trigonal NbMo2S3Se3 (space group P3m1) (-1% uniaxial strain parallel to [1-100]) was studied in LDA, where its electronic density of states near the Fermi level (within about 0.2 eV) equals 0.308 states/eV per atom. Within HSE06, tetragonal IrRh6Cd (space group P4/mmm) (at the lattice parameters of IrRh6Zn) (remark: doubtful: the average over energy may be far from the value at the Fermi level itself, and can even change the other way) is found to have an electronic density of states near the Fermi level (within about 0.2 eV) of 0.597 states/eV per atom. Within r2SCAN, rhombohedral Hf5Cr2N3 (space group R-3m) is found to have an electronic density of states near the Fermi level (within about 0.2 eV) of 0.456 states/eV per atom, a spin polarisation near the Fermi level of 40.28 % and a maximum site-projected spin moment of 3.132 Bohr magnetons. NiCu5Al4 (space group P3m1) was studied in PBEsol, where its electronic density of states near the Fermi level (within about 0.2 eV) equals 0.477 states/eV per atom, its spin polarisation near the Fermi level equals -8.10 % and its maximum site-projected spin moment equals 0.194 Bohr magnetons.